Computed values

Compound; Symmetry; System; Theory; E_vac − EF [eV]; experiment
hcp aluminium; -; (10-11)-oriented surface, 10.9 Å thin film; PBEsol; 4.15; Al (Fm-3m): work function 4.28 eV (clean metal electrode)
hexagonal ordered W0.5Mo0.5Ge; No. 187; (11-20)-oriented surface, 7.9 Å thin film; optB88-vdW; 4.39; -